compound, case, method, mean nearest-neighbour (NN) spacing [Å], z_max − z_min of the atomic positions [Å], distance from a substituent to the closest unsubstituted atom of the slab [Å]
Ba₃Al₂GeSi, "(100)-oriented film, about 11 Å thick (on the ordered crystal's own axes), with Zn for the outermost Al", DFT-PBEsol, 2.865, 9.297, 2.376